DFT results

| Formula | Space group | Case | Functional | Remark | Result |
|---|---|---|---|---|---|
| MgCd2S3 | P-3m1 | -1.5% biaxial strain in the (0001) plane | r2SCAN | - | strain normal to the (0001) plane 1.163 % |
| Y6CoO12 | R-3 | - | HSE06 | doubtful: the run may have ended in a false, metastable or unconverged electronic or spin state | calculated band gap 0.00 eV |
| YCdNS | R-3m | - | r²SCAN+D3(BJ) | - | volume 19.4 Å³ per atom |
| Bi2O6PbSn | R-3, rhombohedral | - | BLYP | - | volume 18.2 Å³ per atom |